We ran PBEsol ΔSCF on HSE06 geometries on a Zr atom (bonded to 7 O at 2.02 to 2.28 Å; 3.0 Å from the defect's centre; 3.2 Å into the amorphous ZrO2 from the interface) at an O vacancy (charge +2; 1.7 Å into the amorphous ZrO2 from the interface) in a stack of a-ZrO<sub>2</sub>-coated a-Al<sub>2</sub>O<sub>3</sub> (remark: atoms' shifts narrowly missed their lab check; one small model of the interface; includes a wider rearrangement of the stack) and found that its Zr 3d binding energy shift relative to the average inside the defect-free amorphous ZrO<sub>2</sub> is 0.49 eV, its initial-state contribution to the Zr 3d core-level shift relative to the mean line position inside defect-free amorphous ZrO<sub>2</sub> is 0.50 eV and its final-state contribution to the Zr 3d core-level shift relative to the mean line inside defect-free amorphous ZrO<sub>2</sub> is -0.01 eV.
We ran r²SCAN on Ge-doped GaN (P63mc, 2.78% of N sites substituted, 1.2×10²¹ cm⁻³) (periodic array of neutral dopants, at the undoped r2SCAN lattice) (remark: not checked against measurements) and found that its average relative lattice constant change expected on relaxing the supercell is 0.727 %, its c-axis lattice strain upon cell relaxation is 0.965 %, its strain normal to the c axis if the cell were allowed to relax is 0.608 %, its fractional lattice constant change divided by dopant number density is 5.96 Å3 and its calculated band gap change due to dopant-induced lattice strain alone is -0.158 eV.
When delta-Pd<sub>2</sub>Al<sub>3</sub> (r2SCAN structure) is calculated with LAK + Boltzmann transport with a constant mean free path (remark: the same calculation in r2SCAN missed its lab check), the effective carrier density derived from the magnitude of the averaged Hall coefficient at 295 K is 2.43 ×10²² cm⁻³ and the ratio of Hall mobility to mean free path (in nm) at 295 K is 1.73 cm2/V·s.
When an O atom (bonded to 3 In; 2.67 Å from the defect) at an O vacancy (charge +2; the missing O was bonded to 4 In; nearest metals In at 2.3 Å, In at 2.5 Å, In at 2.5 Å, In at 2.6 Å and In at 3.1 Å) in In<sub>2</sub>O<sub>3</sub> in the amorphous phase is calculated with r²SCAN (remark: not checked against measurements; a learned potential made the glass; without the cell's charged background, about 0.2 eV higher per unit of positive charge; with the core hole its sign may differ), the O 1s BE shift (initial state only) vs. mean O BE of the defect-free film is 0.04 eV and the initial-state ΔBE(O 1s) vs. the same atom without the defect is 0.32 eV.
When Ca-substituted perovskite BaTiO<sub>3</sub> (3 Ca on Ba sites per 8 formula units) (one quasi-random cell, stress-free, space group Pmm2, pseudocubic axes a ≤ b ≤ c, single domain at 0 K and fixed strain) is calculated with r2SCAN+rVV10 with PBEsol's Born charges and ε∞ (remark: this method missed its lab check; the perovskite cell's tilts and polarity may come from its cation order; the cell is polar, so this may be a frozen ferroelectric's response), the average static dielectric constant is 139, the static relative permittivity along the a axis is 200, the b-axis static k value is 192 and the c-axis static dielectric constant is 26.3.
When an oxygen interstitial defect (O<sub>i</sub>) in wurtzite GaN in P6<sub>3</sub>mc (charge -2, no free-carrier scattering, averaged over directions) is calculated with r2SCAN + T-matrix and Boltzmann transport (remark: this method missed its lab check on dopants that give free carriers; the defect's scattering is probably a little low), the lattice thermal conductivity at 300 K for a defect concentration of 1 × 10¹⁷ cm⁻³ is 240 W m⁻¹ K⁻¹, the lattice thermal conductivity at 300 K for a defect concentration of 1 × 10¹⁸ cm⁻³ is 235 W m⁻¹ K⁻¹, the κ<sub>ph</sub> (T = 300 K, n<sub>def</sub> = 1 × 10¹⁹ cm⁻³) is 196 W m⁻¹ K⁻¹, the phononic thermal conductivity at 300 K with 1 × 10²⁰ defects per cubic centimeter is 97.1 W m⁻¹ K⁻¹ and the lattice thermal conductivity κ<sub>L</sub> (300 K, 1e21 defects/cm³) is 31.7 W m⁻¹ K⁻¹.
We ran RPBE on rescaled PBEsol geometries on a substrate-free layer, 4.98 nm thick, parallel to the (111) plane of Pt in Fm-3m (22 atomic layers, 300 K, current along [1-21]) (remark: not checked against measurements) and found that its width-normalized ballistic conductance at ΔE<sub>F</sub> = -0.2 eV is 115 G₀/nm, its width-normalized ballistic conductance at ΔE<sub>F</sub> = -0.1 eV is 119 G₀/nm, its width-normalized ballistic conductance at ΔE<sub>F</sub> = +0.1 eV is 92.1 G₀/nm and its width-normalized ballistic conductance at ΔE<sub>F</sub> = +0.2 eV is 75.6 G₀/nm.
We ran B2GP-PLYP-D3(BJ)//ωB97X-D3(BJ) on the gas-phase dissociative ionization e⁻ + HfMeCl3 → HfCl3 + CH3⁺ + 2 e⁻ (remark: not checked against measurements) and found that its thermodynamic energy threshold E<sub>thr</sub> at 0 K is 13.13 eV.
We ran r²SCAN on an In atom (bonded to 6 O at 2.10 to 2.28 Å) in amorphous phase of In-Ga-Zn-O with 4:1:1 cation stoichiometry (defect-free, quenched sample 4) (remark: such values missed their lab check, which had only other elements; a learned potential made the glass) and found that its ¹¹⁵In NQCC (C_Q) is -192 MHz and its asymmetry parameter of the nuclear quadrupole interaction is 0.66.
We ran optB88-vdW//rev-vdW-DF2 on the reaction Ru(dmbd)(CO)3* → Ru(dmbd)(CO)2* + CO* on Ru(0001) precovered with 7.5 O per nm² (1.59 nm² cell, dmbd: 2,3-dimethylbutadiene) (remark: the same calculation in rev-vdW-DF2 missed its lab check on clean surfaces' barriers) and found that its E<sub>TS</sub> relative to the gas-phase reactant is -2.07 eV and its change in apparent activation energy relative to the clean surface, both measured from the gas phase is 1.29 eV.
When Cl migration by the interstitial mechanism in ScAl in Pm-3m is calculated with PBEsol on rescaled r2SCAN geometries (remark: not checked against measurements), the classical energy barrier to three-dimensional migration (no ZPE) is 1.34 eV and the 3D diffusion barrier with r2SCAN zero-point correction is 1.32 eV.
We ran B2GP-PLYP-D3(BJ)//ωB97X-D3(BJ) on the gas-phase dissociation GeCl2(NMe3) → GeCl2 + NMe3 (remark: not checked against measurements) and found that its bond dissociation energy at 0 K is 1.24 eV.
When the reaction [CH3O3S]* + MoCl5 → Cl* + [CH3O3S]MoCl4 at a full inhibitor layer of methanesulfonic acid (bound by MeSO3H + OH* → CH3SO3* + H2O; 3.4 per nm²), less one molecule per cell, on amorphous SiO<sub>2</sub> with 4.1×10¹⁴ OH/cm² (1.45 nm² cell, gas at 10 Pa) is calculated with transition-state theory on r2SCAN+rVV10 (remark: not checked against measurements; a higher saddle may lie on the way; from a constrained structure, not a true saddle; one patch of a glass that a learned potential made; the slab has a lower form; with estimated vibrations), the lg(r<sub>net</sub> / s⁻¹) per site, competing pathways excluded, T = 250 °C is -5.4, the lg(r<sub>net</sub> / s⁻¹) per site, competing pathways excluded, T = 400 °C is -4.5 and the lg(r<sub>net</sub> / s⁻¹) per site, competing pathways excluded, T = 550 °C is -3.8.
When HfO<sub>2</sub>, o-phase, Pbca, antipolar (clamped to the polar phase's (111) plane at 0% biaxial strain, in its own lowest orientation) is calculated with HSE06 on r2SCAN+rVV10 geometries (remark: not checked against measurements), the ΔE relative to the polar Pca2_1 film is -14.0 meV per formula unit.
We ran HSE on a defect pair of a hydrogen interstitial defect and a hydrogen interstitial defect (H<sub>i</sub>–H<sub>i</sub>) in monoclinic ZrO<sub>2</sub> in P2<sub>1</sub>/c (charge -1, spin 1/2, about C1 symmetry, nucleus: Zr with 7 O at 2.06 to 2.28 Å, 3.32 Å from the atom with the most spin) (remark: this charge is never the stable one) and found that its N↑ − N↓ in the atom's Voronoi cell is 0.036 electrons, its net s-electron spin within the atom's projector augmented-wave sphere is 0.002 electrons and its d-projected spin magnetization within the atom's PAW sphere is 0.024 electrons.
When interstitial F next to interstitial F in 4H-SiC in P63mc (4H polytype, charge -1, spin 1/2, about Cs symmetry, nucleus: C with 4 Si at 1.85 to 1.89 Å, 2.7 Å from the atom with the most spin) is calculated with HSE (remark: this charge is never the stable one), the smallest-magnitude principal value of the ¹³C hyperfine tensor is 7.52 MHz, the A(¹³C) principal value (second largest in magnitude) is 7.74 MHz, the ¹³C hyperfine principal value A<sub>zz</sub> (largest in magnitude) is 13.0 MHz and the core contribution to A<sub>iso</sub>(¹³C) is -1.08 MHz.